Computed values

A neutral Ga antisite on the Ca site in CaGa2Pt2 [P4/nmm, no. 129] (30-atom cell, from the pure elements) was studied in PBEsol, where its E_form equals 2.43 eV.